First-principles data

ZnBeSi2N4 (space group Pc), Ga on Be's site / the study of a defect in HSE06 (on r2SCAN's structures) / Ga's donor level below the conduction-band bottom, by HSE06: 0.81 eV / defect's acceptor level by HSE06, above the valence-band top: 5.22 eV / defect's deepest level by HSE06, from the nearer band edge: 0.81 eV
MgGeWN4 (space group R3), substitutional Ga impurity at the Mg site / the study of a defect in HSE06 (with r2SCAN's lattice and size correction) / Ga's donor level below the conduction-band bottom, by HSE06: 0.55 eV / defect's deepest level by HSE06, from the nearer band edge: 0.55 eV